At the DFT-PBEsol level, Ni7Mn3 (C2/m) (remark: not the ground state) shows a lowest optical phonon frequency at Γ (imaginary shown as negative) of 125.6 cm-1.

At the DFT-PBEsol level, HgAu4Hf (C2/m) shows a lowest optical phonon frequency at Γ (imaginary shown as negative) of 63.58 cm-1.

According to SevenNet-0 (machine-learned potential), CuPtCo5 (I4mm) has a lowest optical phonon frequency at Γ (imaginary shown as negative) of 51.77 cm-1.

At the PET-MAD-S 1.6 (machine-learned potential) level, InGaAlP3 (I4mm) shows a lowest optical phonon frequency at Γ (imaginary shown as negative) of 54.58 cm-1.

At the DFT-r2SCAN level, PtKH3 (P6_3/mmc) shows a lowest optical phonon frequency at Γ (imaginary shown as negative) of -330.2 cm-1.

According to PET-OMAD-S (machine-learned potential), ZnMo2C (R3m) has a lowest optical phonon frequency at Γ (imaginary shown as negative) of 107.4 cm-1.

According to MACE-MPA-0 (machine-learned potential), NiCoAs (Pnma) has a lowest optical phonon frequency at Γ (imaginary shown as negative) of 71.06 cm-1.

According to GFN1-xTB (tight binding), InPd7 (I4/mmm) has a lowest optical phonon frequency at Γ (imaginary shown as negative) of 75.91 cm-1.